First-principles data

r²SCAN on HSE06 geometries run on cubic Y2O3 in Ia-3, Ca on Y's site next to F on O's site, charge -1, spin 1/2, on the Y site with 6 O at a mean 2.28 Å, about C1 symmetry, nucleus: Y with 6 O at 2.27 to 2.34 Å, 3.83 Å from the atom with the most spin (remark: hardly checked against measurements for such a metal; the orbital term is left out, and may be large; the isotropic part lacks core polarization) finished: ⁸⁹Y Fermi contact coupling a_iso = -23.6 MHz, anisotropic ⁸⁹Y hyperfine parameter b (A∥ = a + 2b) = -1.33 MHz